[BEEF-vdW] ZrSn2S6 [C2/m] (remark: doubtful): mean electron effective mass = 1.17 m_e
[DFT (r2SCAN)] YCoAl2 [Cmcm], +1.5% uniaxial strain along [100], other dimensions held: density of states within about 0.2 eV of the Fermi level = 0.725 states/eV per atom, energy relative to the unstrained cell = 2.218 meV/atom, uniaxial stress, positive in tension = 2.576 GPa
[r²SCAN+D3(BJ)] Al₅P₂As₃ [I4̄m2]: formation energy = -0.65 eV/atom
[DFT (PBEsol)] AlZn₂AgS₄ [I4̄2m] (remark: doubtful): lattice thermal conductivity across the c axis at 300 K = 5.382 W/(m K)